Calculated properties

According to PBEsol, Cs2NaLuI6 (Fm-3m) has an electron effective mass of 0.83 electron masses.
According to LDA, trigonal Mg2Zn4S5Se (P3m1) has an electron effective mass of 0.16 electron masses.
At the r2SCAN level, CaCdH2O2F2 (Pm) shows an electron effective mass of 0.49 electron masses.
At the LDA level, LiCa2SbO (P4/mmm) (remark: doubtful: the gap is so narrow that the bands may be inverted) shows an electron effective mass of 0.10 electron masses.
At the PBEsol level, trigonal magnesium cadmium zinc selenide (Mg2CdZnSe4) (P3m1) shows an electron effective mass of 0.12 electron masses.
According to TASK, monoclinic InGaAl2Sb3As (Cm) has an electron effective mass of 0.07 electron masses.
At the r2SCAN level, tetragonal Fr2KSbH2F4 (I4/mmm) shows an electron effective mass of 0.73 electron masses.
At the r2SCAN level, tetragonal calcium mercury fluoride (CaHgF4) (P4/mmm) (1 + 1 superlattice) shows an electron effective mass of 0.52 electron masses.